Calculated properties

Ga incorporated on the Zn sublattice (14-fold site) in Y-Fe-Zn compound Y4FeZn3 (P4/mmm) (on 1 of 12 sublattice sites) was studied in HSEsol (remark: doubtful), where its total magnetic moment per cell equals 8.656 μB.
Al substituting for Si in Na2In2SiS6 (Cc) (1 in 4) was studied in PBEsol, where its total magnetic moment per cell equals 1 μB and its highest spin moment of any atom equals 0.244 μB.
Within PBEsol, Co incorporated on the Ag sublattice in chalcopyrite AGSe (on 1 of 8 sublattice sites) is found to have a total magnetic moment per cell of 2.074 μB and a highest spin moment of any atom of 1.732 μB.
Within LAK, Fe substituting for Ta (site 2 of 2) in BiTaO4 (P-1) (25% Fe) is found to have a total magnetic moment per cell of 5 μB and a highest spin moment of any atom of 4.146 μB.
Within OFR2, Hg incorporated on the B sublattice in magnesium boron nitride (P4/mmm) (on 1 of 8 sublattice sites) (remark: doubtful) is found to have a total magnetic moment per cell of 0.001 μB and a highest spin moment of any atom of 0.000 μB.
Within PBEsol, a neutral F interstitial in CsGeO6I (P312) (supercell of 27 atoms) is found to have a total magnetic moment per cell of 1 μB and a highest spin moment of any atom of 0.462 μB.
Within r2SCAN, a neutral F vacancy (6-fold site) in Cs2MoF5 (cesium molybdenum fluoride) (P4/mmm) (supercell of 32 atoms) (remark: doubtful) is found to have a total magnetic moment per cell of 0.997 μB and a highest spin moment of any atom of 2.533 μB.
Within r2SCAN, a neutral Ga-on-As antisite (site 4 of 6) in In2Ga5As6Sb (R3m) (42-atom cell) (remark: doubtful: the moment doesn't fit the electron count, so bands are partly filled on this k-mesh) is found to have a total magnetic moment per cell of 0.649 μB and a highest spin moment of any atom of 0.083 μB.
A neutral I vacancy (site 2 of 2) in ThOI2 (R3m) (28-atom cell) was studied in LDA (remark: doubtful), where its total magnetic moment per cell equals 0.249 μB and its highest spin moment of any atom equals 0.017 μB.
Within r2SCAN, Co substituting for Cu (12-fold site) in Ag5Cu3 (C2/m) (1 in 9) is found to have a total magnetic moment per cell of 1.999 μB and a highest spin moment of any atom of 1.973 μB.
I incorporated on the S sublattice in ordered MgS0.5Se0.5 (I-42d) (I doping level: 25%) was studied in PBEsol, where its total magnetic moment per cell equals 0.957 μB and its highest spin moment of any atom equals 0.050 μB.
Within r2SCAN, Ti incorporated on the Y sublattice in Ba3YSb3 (barium yttrium antimonide) (C2/c) (on 1 of 4 sublattice sites) is found to have a total magnetic moment per cell of 1 μB and a highest spin moment of any atom of 1.047 μB.
Within PBEsol+SOC, Bi substituting for S (site 1 of 6) in MgCd2S3 (P3m1) (1 in 18) is found to have a total magnetic moment per cell of 0.981 μB, a highest spin moment of any atom of 0.278 μB and a maximum on-site orbital magnetic moment (absolute value) of 0.220 μB.
Zn incorporated on the Ge sublattice in GeCu2O4 (C2/c) (on 1 of 4 sublattice sites) was studied in PBEsol+SOC, where its total magnetic moment per cell equals 0.000 μB, its highest spin moment of any atom equals 0.344 μB and its maximum on-site orbital magnetic moment (absolute value) equals 0.022 μB.
Within PBEsol, Br incorporated on the O sublattice in Ba2OTe (P4/nmm) (on 1 of 8 sublattice sites) (remark: doubtful) is found to have a total magnetic moment per cell of 0.181 μB and a highest spin moment of any atom of 0.003 μB.
Al incorporated on the Ge sublattice (site 1 of 2) in Hf3Ge3N8 (C2) (on 1 of 6 sublattice sites) was studied in PBEsol, where its total magnetic moment per cell equals 0.936 μB and its highest spin moment of any atom equals 0.117 μB.
Bi incorporated on the Sn sublattice in inverse perovskite Ca3SnO (on 1 of 8 sublattice sites) was studied in LDA (remark: doubtful), where its total magnetic moment per cell equals 0.001 μB and its highest spin moment of any atom equals 0.000 μB.
Within r2SCAN, Au substituting for Hg in Mg3Cd2HgS6 (P3m1) (1 in 4) (remark: doubtful: the moment doesn't fit the electron count, so bands are partly filled on this k-mesh) is found to have a total magnetic moment per cell of 0.556 μB and a highest spin moment of any atom of 0.144 μB.
Zr incorporated on the vanadium sublattice (site 2 of 2) in silver vanadium oxide (P-1) (on 1 of 8 sublattice sites) was studied in r2SCAN-L, where its total magnetic moment per cell equals 1 μB and its highest spin moment of any atom equals 0.414 μB.
Cd incorporated on the Si sublattice in B20 cobalt monosilicide (on 1 of 16 sublattice sites) was studied in r2SCAN (remark: doubtful: the moment doesn't fit the electron count, so bands are partly filled on this k-mesh), where its total magnetic moment per cell equals 2.961 μB and its highest spin moment of any atom equals 0.638 μB.
Within PBEsol, K incorporated on the Cs sublattice (8-fold site) in Cs3MnH5 (cesium manganese hydride) (I4/mcm) (on 1 of 12 sublattice sites) is found to have a total magnetic moment per cell of 20 μB and a highest spin moment of any atom of 3.463 μB.
Within r2SCAN+D3(BJ)-ATM, a neutral S vacancy (next to 2 Ba and 4 Sr) in ordered Ba0.25Sr0.75S (Cmmm) (supercell of 48 atoms) (remark: doubtful: the moment doesn't fit the electron count, so bands are partly filled on this k-mesh) is found to have a total magnetic moment per cell of 0.750 μB and a highest spin moment of any atom of 0.020 μB.
Within r2SCAN+D3(BJ), a neutral S vacancy in baryte (barium sulfate) (supercell of 48 atoms) is found to have a total magnetic moment per cell of 6 μB and a highest spin moment of any atom of 1.527 μB.
Mn substituting for Au (site 2 of 2) in TlAu3O6 (C2/m) (1 in 9) was studied in rVV10, where its total magnetic moment per cell equals 4 μB and its highest spin moment of any atom equals 3.133 μB.
Within AM05, Sn incorporated on the B sublattice in CuBS2 (I-42d) (on 1 of 8 sublattice sites) (remark: doubtful) is found to have a total magnetic moment per cell of 0.077 μB and a highest spin moment of any atom of 0.016 μB.
Neutral antisite Al on the Sb sublattice (site 2 of 2) in Al4PAsSb2 (R3m) (supercell of 32 atoms) was studied in WC (remark: doubtful), where its total magnetic moment per cell equals 0.000 μB.
A neutral Se vacancy (site 2 of 4) in CrPSe4 (P-1) (supercell of 36 atoms) was studied in r2SCAN+rVV10, where its total magnetic moment per cell equals 18 μB and its highest spin moment of any atom equals 3.070 μB.
Na incorporated on the Mg sublattice in MgGa4O7 (magnesium gallium oxide) (C2/c) (on 1 of 4 sublattice sites) was studied in r2SCAN+D3(BJ)-ATM, where its total magnetic moment per cell equals 1 μB and its highest spin moment of any atom equals 0.266 μB.
A neutral Cu vacancy in Mo-Cu-Al compound MoCuAl2 (P4/mmm) (supercell of 32 atoms) was studied in PBEsol (remark: doubtful), where its total magnetic moment per cell equals 1.284 μB.
Within r2SCAN, H incorporated on the O sublattice (site 1 of 2) in Sr2MnAsO6 (I4/m) (on 1 of 24 sublattice sites) (remark: doubtful: the cell isn't fully relaxed) is found to have a total magnetic moment per cell of 17 μB and a highest spin moment of any atom of 3.687 μB.
Within MS0, Cu substituting for Zn (site 3 of 4) in MgZn2O3 (Amm2) (1 in 8) is found to have a total magnetic moment per cell of 1 μB and a highest spin moment of any atom of 0.684 μB.
Within PBEsol, Sb incorporated on the Te sublattice in ordered KTe0.5S1.5 (P21/c) (on 1 of 4 sublattice sites) is found to have a total magnetic moment per cell of 1.002 μB and a highest spin moment of any atom of 0.154 μB.